Calculated properties

Within B3LYP-D4/C-PCM with no outer waters, aqueous [Ru(C2H2N3)(H2O)5]⁺ (octahedral, singlet, ligand bound by 1 ring N; ligand, in any protonation state: 1,2,4-triazole) is found to have a highest harmonic wavenumber of 3816 cm-1.